Simulation summary

We ran ωB97M-V//ωB97X-D3(BJ) on the gas-phase dissociation Si(OH)(OEt)2 → Si(OEt)2 + OH (remark: not checked against measurements) and found that its bond dissociation energy at 0 K is 3.19 eV.

When the gas-phase dissociation NiCl2(OMe2) → NiCl2 + Me2O is calculated with PBE0-D3(BJ)//ωB97X-D3(BJ) (remark: not checked against measurements), the bond dissociation energy at 0 K is 0.85 eV.

When the gas-phase dissociation CHCl=CHCl → CHCl + CHCl (parent molecule: (Z)-1,2-dichloroethylene) is calculated with PBE0-D3(BJ)//ωB97X-D3(BJ) (remark: not checked against measurements; a ground state's spin is unsure), the bond dissociation energy at 0 K is 6.86 eV.

We ran CCSD(T)//ωB97X-D3(BJ) on BCl3(NH3) → BCl2(NH3) + Cl (gas phase) (remark: not checked against measurements) and found that its bond dissociation energy at 0 K is 4.97 eV.

We ran r2SCAN-D4//ωB97X-D3(BJ) on cleavage of the Si2H5–SiH3 bond in gas-phase Si3H8 (remark: not checked against measurements) and found that its bond dissociation energy at 0 K is 2.96 eV.

When the gas-phase dissociation Rh(MeCp) → Rh + MeCp is calculated with r2SCAN-D4//ωB97X-D3(BJ) (remark: not checked against measurements; a ground state's spin is unsure; an atom's spin-orbit lowering may be too small), the bond dissociation energy at 0 K is 3.02 eV.

When the gas-phase dissociation IrO2(OH) → IrO(OH) + O is calculated with r2SCAN-D4//ωB97X-D3(BJ) (remark: not checked against measurements), the bond dissociation energy at 0 K is 5.00 eV.

When InHCl2 → InCl2 + H (gas phase) is calculated with PBE0-D3(BJ)//ωB97X-D3(BJ) (remark: not checked against measurements), the bond dissociation energy at 0 K is 2.71 eV.

We ran ωB97M-V//ωB97X-D3(BJ) on cleavage of the RuH2(PF3)–PF3 bond in gas-phase RuH2(PF3)2 (remark: not checked against measurements) and found that its bond dissociation energy at 0 K is 1.62 eV.

When the gas-phase dissociation Sc(OMe) → Sc + OCH3 is calculated with r2SCAN-D4//ωB97X-D3(BJ) (remark: not checked against measurements), the bond dissociation energy at 0 K is 4.60 eV.

When CoOCl2 → CoCl2 + O (gas phase) is calculated with CCSD(T)//ωB97X-D3(BJ) (remark: not checked against measurements; some of this molecule's thresholds have a large triples correction), the bond dissociation energy at 0 K is 2.00 eV.

We ran r2SCAN-D4//ωB97X-D3(BJ) on the gas-phase dissociation RuCpEt(CO) → RuCp(CO) + C2H5 (remark: not checked against measurements) and found that its bond dissociation energy at 0 K is 2.85 eV.

When TeH(SH) → Te(SH) + H (gas phase) is calculated with PBE0-D3(BJ)//ωB97X-D3(BJ) (remark: not checked against measurements), the bond dissociation energy at 0 K is 2.49 eV.

We ran r2SCAN-D4//ωB97X-D3(BJ) on the gas-phase dissociation SnCl3Br → SnCl2Br + Cl (remark: not checked against measurements) and found that its bond dissociation energy at 0 K is 3.44 eV.

When SiOBr → SiO + Br (gas phase) is calculated with ωB97M-V//ωB97X-D3(BJ) (remark: not checked against measurements), the bond dissociation energy at 0 K is 1.04 eV.

When the gas-phase dissociation MeNHNH2 → CH3NNH2 + H (parent molecule: methylhydrazine) is calculated with B2GP-PLYP-D3(BJ)//ωB97X-D3(BJ) (remark: not checked against measurements), the bond dissociation energy at 0 K is 3.22 eV.

We ran PBE0-D3(BJ)//ωB97X-D3(BJ) on the gas-phase dissociation AlMe2(SMe) → AlMe(SMe) + CH3 (remark: not checked against measurements) and found that its bond dissociation energy at 0 K is 3.34 eV.

We ran r2SCAN-D4//ωB97X-D3(BJ) on the gas-phase dissociation SnMe(NH2) → SnMe + NH2 (remark: not checked against measurements) and found that its bond dissociation energy at 0 K is 3.12 eV.

When NiOBr → NiBr + O (gas phase) is calculated with r2SCAN-D4//ωB97X-D3(BJ) (remark: not checked against measurements; the double hybrid and the other functionals disagree), the bond dissociation energy at 0 K is 4.18 eV.

When CH2FCN → CH2FC + N (gas phase) (parent molecule: fluoroacetonitrile) is calculated with r2SCAN-D4//ωB97X-D3(BJ) (remark: not checked against measurements), the bond dissociation energy at 0 K is 8.73 eV.

We ran r2SCAN-D4//ωB97X-D3(BJ) on WF3Cl2 → WF2Cl2 + F (gas phase) (remark: not checked against measurements) and found that its bond dissociation energy at 0 K is 5.05 eV.

When the gas-phase dissociation MoO(acac) → Mo(acac) + O (acac: acetylacetonato) is calculated with ωB97M-V//ωB97X-D3(BJ) (remark: not checked against measurements; a ground state's spin is unsure), the bond dissociation energy at 0 K is 7.13 eV.

When the gas-phase dissociation InMe3(PMe3) → InMe2(PMe3) + CH3 is calculated with r2SCAN-D4//ωB97X-D3(BJ) (remark: not checked against measurements), the bond dissociation energy at 0 K is 2.50 eV.

We ran B2GP-PLYP-D3(BJ)//ωB97X-D3(BJ) on ZrCl2(NH2)2 → ZrCl(NH2)2 + Cl (gas phase) (remark: not checked against measurements) and found that its bond dissociation energy at 0 K is 5.13 eV.

We ran B2GP-PLYP-D3(BJ)//ωB97X-D3(BJ) on the gas-phase dissociation FeH(CO)3 → Fe(CO)3 + H (remark: not checked against measurements; spin-contaminated) and found that its bond dissociation energy at 0 K is 2.75 eV.

When the gas-phase dissociation Co(CO)2(NO)(CNMe) → Co(CO)(NO)(CNMe) + CO (CNMe: methyl isocyanide) is calculated with B2GP-PLYP-D3(BJ)//ωB97X-D3(BJ) (remark: not checked against measurements), the bond dissociation energy at 0 K is 1.55 eV.

When the gas-phase dissociation SiMe3(OCH2CF3) → SiMe3 + OCH2CF3 is calculated with B2GP-PLYP-D3(BJ)//ωB97X-D3(BJ) (remark: not checked against measurements), the bond dissociation energy at 0 K is 5.15 eV.

We ran r2SCAN-D4//ωB97X-D3(BJ) on cleavage of the W(OH)–OH bond in gas-phase W(OH)2 (remark: not checked against measurements; a ground state's spin is unsure) and found that its bond dissociation energy at 0 K is 5.32 eV.

When cleavage of the Ti(NCO)3–NCO bond in gas-phase Ti(NCO)4 is calculated with ωB97M-V//ωB97X-D3(BJ) (remark: not checked against measurements), the bond dissociation energy at 0 K is 3.89 eV.

We ran r2SCAN-D4//ωB97X-D3(BJ) on MoHF → MoF + H (gas phase) (remark: not checked against measurements) and found that its bond dissociation energy at 0 K is 2.53 eV.

We ran r2SCAN-D4//ωB97X-D3(BJ) on CrO2Br → CrO2 + Br (gas phase) (remark: not checked against measurements) and found that its bond dissociation energy at 0 K is 3.49 eV.

We ran PBE0-D3(BJ)//ωB97X-D3(BJ) on the gas-phase dissociation SeMe(CF3) → Se(CF3) + CH3 (remark: not checked against measurements) and found that its bond dissociation energy at 0 K is 2.79 eV.